First-principles data

bare GaAs (110) substrate, surface As atom (bonded to 3 Ga, and to Cl of the adsorbate; 0.4 Å below the adsorbate-free surface's top heavy atom) beside reacted Cl2 (split into Cl (on As) and Cl (on Ga)), coverage 0.74 × 10¹⁴ cm⁻² by r2SCAN+rVV10 (remark: other products may be lower) → shortest bond length As-Ga 2.45 Å, longest bond length As-Ga 2.56 Å, bond length As-Cl (to the adsorbate) 2.21 Å